Computed values

organosilicate glass (SiCOH) with one methyl group to each Si (modelled as Si22C22O33H66), one HF molecule, at one cell's bottleneck, centred 1.32 Å from the nearest atom of the undisturbed glass, closest contact H to O 1.54 Å
functional: PBE0-D3(BJ) on r²SCAN+rVV10 geometries
remark: not checked against measurements; the glass is a bond-switching model; a lower path may be missing
permeation activation energy EP (maximum along the most favorable pathway through the glass, measured from the free gas): -0.06 eV
bottleneck energy of the easiest diffusion path through the glass, relative to the most stable site: 0.41 eV

*H₂O + *Br → *HBr + *OH on Mo(111)
functional: harmonic transition-state theory on rev-vdW-DF2
remark: this method missed its lab check on barriers; the saddle is mainly another motion than the bond's breaking
log₁₀(k1/s⁻¹), forward step, per site with θ = 1 for each adsorbed reactant, T = 200 °C: -2.8
log₁₀(k1/s⁻¹), forward step, per site with θ = 1 for each adsorbed reactant, T = 300 °C: -0.3
log₁₀(k1/s⁻¹), forward step, per site with θ = 1 for each adsorbed reactant, T = 400 °C: 1.6
log10 of the reverse rate constant in s⁻¹ at 300 °C, per site at unit coverages: 11.8

hydroxylated MgO(111), with 13.1 bridging OH per nm², Cl atom (bonded to Si; one of 2 alike) of intact adsorbed SiCl4, coverage 1.09 per nm²
functional: r²SCAN on r²SCAN+rVV10 geometries
remark: a bond of the surface opens
Bader charge on Cl in the ground state: -0.74 e
final-state partial charge on Cl from Bader analysis, including the charge of the core hole: 0.01 e
gain in QTAIM electron population of the adsorbate due to the core hole (exaggerates the charge transfer): 0.12
range of initial-state Cl 2p3/2 core-level shifts among like atoms (max − min): 0.11 eV

the second intermediate in the aqueous oxidation of the Si-Si bond of Si(SiH3)3-SiH3 (a cluster model of silicon) by HO2⁻, 3 further explicit waters, etchant at 1 mol/L, multistep oxidation; at this point: with the bond broken and nothing in its place
functional: B3LYP-D4/C-PCM
Si(central)–Si(leaving) bond length: 4.184 angstrom

reaction Mo(N(CH3)2)(NH2)* → Mo(N(CH3)2)* + NH2* on Mo/N-terminated β-Mo2N(001)
functional: r²SCAN+rVV10//rev-vdW-DF2
remark: the same calculation in rev-vdW-DF2 missed its lab check
transition-state energy relative to the adsorbed reactant: 1.07 eV

α-cristobalite SiO₂(101) with OSi(CH3)3 and OH surface densities of 2.4 and 2.4 nm⁻², respectively, band of the bend of OH bonded to Si (mixed with the rock of CH3 bonded to Si; Si-O stretch of OH bonded to Si; 2 modes per cell), 1.6 nm² cell
functional: r²SCAN+rVV10
remark: such values missed their lab check in r2SCAN+rVV10; one of several forms of this termination; less sure, as it couples to atoms that were held
intensity-weighted mean harmonic frequency: 844 cm-1

Cl in place of Ni at the Σ = 5 (310) symmetric tilt grain boundary (tilt axis [001]) in fluorite NiSi₂, one solute atom per 0.92 nm²
functional: RPBE
remark: not checked against measurements; a lower, rearranged form isn't counted; the fracture surfaces are metastable; the cut leaves faces that lie above the crystal's plain ones
Rice-Wang ΔW_sep per solute, most favorable free-surface site on either side of the fracture (< 0 embrittling): -3.43 eV

bare Ru(0001) slab, (2,4-dimethylpentadienyl)(ethylcyclopentadienyl)ruthenium adsorbed on a full inhibitor layer of butylphosphonic acid (bound by BuPO3H2 → PC4H10O3* + ½ H2; 5.7 per nm²), 1.57 nm² cell
functional: transition-state theory on optB88-vdW//r²SCAN+rVV10
remark: not checked against measurements; the reference layer relaxed to a lower form; with estimated vibrations
log10 of the rate constant for non-dissociative desorption in s⁻¹ at 150 °C: 10.8
log10 of the rate constant for non-dissociative desorption in s⁻¹ at 250 °C: 12.4

single Pd atom on freestanding 1H-TaS₂ monolayer with one S vacancy in the top S layer, where it lands from above, in a periodic sheet of 47 atoms
functional: rev-vdW-DF2
adatom-side work function: 5.91 eV

CO adlayer on the Al-terminated Al₃Ta (110) facet, 1.4 nm² cell
functional: rev-vdW-DF2
remark: not checked against measurements
average binding energy per adsorbate at 0.7 per nm², with negative meaning bound: -0.96 eV
average binding energy per adsorbate at 2.2 per nm², with negative meaning bound: -0.91 eV
average binding energy per adsorbate at 4.3 per nm², with negative meaning bound: -0.85 eV
average binding energy per adsorbate at 6.5 per nm², with negative meaning bound: -0.83 eV
average binding energy per adsorbate at 8.6 per nm², with negative meaning bound: -0.81 eV
average binding energy per adsorbate at 10.8 per nm², with negative meaning bound: -0.77 eV

Si₀.₅Ge₀.₅(100)-2×1 with 1 ML of H (one on every dimer atom), C atom (in C7H7O; bonded to 2 H, O and C) of reacted benzaldehyde (turned into C7H7O (with H from the slab, on Si)), coverage 0.82 per nm²
functional: PBEsol ΔSCF on r²SCAN+rVV10 geometries
remark: not checked against measurements; one random arrangement of the alloy; other products may be lower
core-level C 1s binding-energy shift (relative to C bonded to H, O and C in gaseous benzaldehyde): -1.93 eV

aqueous Si(NHSiH3)(OSiH3)(OH)-OSiH3, before any attack on the bond shown by the dash
functional: ωB97M-V/SMD//B3LYP-D4
Si(central)–O(leaving) Wiberg index: 0.72
q_IAO(central Si): 1.91 e
intrinsic atomic orbital (IAO) charge of the departing oxygen: -1.02 e
ε_HOMO: -9.947 eV
LUMO eigenvalue (state may have diffuse character): 0.745 eV